DFT results

tetragonal Ni3Gd2B3C2 [P4/nmm, no. 129] was studied in r²SCAN, where its volume equals 11.4 Å³ per atom.

orthorhombic TlCd4K [Cmmm, no. 65] was studied in r²SCAN, where its formation energy equals -0.07 eV per atom.

Within HSE, monoclinic ReBi2O6F [Cc, no. 9] is found to have a computed least direct gap of 3.73 eV.

Within r²SCAN, tetragonal Fe2KP4 [I4/mmm, no. 139] is found to have a largest atomic moment of 1.68 μB, a magnetisation of 0.10 T, a size of the spin polarisation at Fermi level of 53 % and a lead of parallel spins over the best other order of -14.8 meV per magnetic atom.

Within GGA-PBE, monoclinic NbHo3O7 [Cm, no. 8] (remark: 4f moments left out) is found to have a net magnetic moment of 0.00 μB per atom.

monoclinic BeCuBa3O5 [P21/m, no. 11] was studied in r²SCAN (remark: the magnetic order is undecided), where its net magnetic moment equals 0.10 μB per atom.

monoclinic MnSbO3H [Cc, no. 9] was studied in r²SCAN+U, where its largest atomic moment equals 4.15 μB and its lead of parallel spins over the best other order equals -16 meV per magnetic atom.

Within GGA-PBEsol, triclinic Ni5Ca2O12 [P-1, no. 2] is found to have a formation energy of -1.30 eV per atom.

Tl2NbOF5 [I4mm] was studied in r²SCAN+rVV10, where its density equals 6.40 g/cm³, its energy above competing phases equals 42 meV/atom and its cohesive energy equals 4.79 eV/atom.

tetragonal TiHfPb2O6 [P4mm, no. 99] was studied in DD-r²SCANH with spin-orbit coupling, where its excess of the least direct gap over the band gap by DD-r2SCANH equals 0.44 eV.

Mg2C3 [Pnnm] was studied in DD-r²SCANH, where its computed band gap equals 3.02 eV.

Within r²SCAN+rVV10, rhombohedral Ni3Te2O6Br2 [R-3m, no. 166] is found to have a net magnetic moment of 0.00 μB per atom.

Within r²SCAN, tetragonal Be2Ir2U [I4/mmm, no. 139] is found to have a density of 13.99 g/cm³, a cohesive energy of 5.91 eV/atom and a states at Fermi level of 0.65 per eV per atom.

Within HSE, monoclinic K3NBr6 [C2/m, no. 12] is found to have a computed band gap of 3.00 eV.

Within r²SCAN+rVV10, monoclinic Hg2LiBr5 [Cm, no. 8] is found to have a net magnetic moment of 0.00 μB per atom.

Tl2PbSnF6 [P1] was studied in r²SCAN+rVV10, where its net magnetic moment equals 0.00 μB per atom.

Sn2SbSe2I3 [Cmc21] was studied in HSE, where its computed least direct gap equals 1.39 eV.

rhombohedral ordered Y2Te1.5Se1.5 [R3m, no. 160] was studied in HSE, where its computed band gap equals 1.50 eV.

Within GGA-PBE, hexagonal Al7Ni5Sc6 [P-6, no. 174] is found to have a volume of 16.4 Å³ per atom.

hexagonal TlCl3 (thallium(III) chloride) [P63/m, no. 176] was studied in r²SCAN+rVV10, where its energy above competing phases equals 96 meV/atom.

Within r²SCAN+rVV10, orthorhombic TiRh3Mn2Te3 [Imm2, no. 44] is found to have a formation energy of -0.61 eV per atom.

Within PBE0, Be3Sc2F12 [R-3c] is found to have a computed least direct gap of 10.27 eV, a density of 2.22 g/cm³ and an energy above competing phases of 2 meV/atom.

Na2Li3AuS3 [C2/m] was studied in an optimally tuned hybrid (PBE-based), where its tuned share of exact exchange at short range equals 41.6 % and its spread of the Wannier function that it's tuned on equals 1.96 Å².

Within HSE, trigonal Zn2Au2Sr3As4 [P-3m1, no. 164] is found to have a computed band gap of 0.00 eV.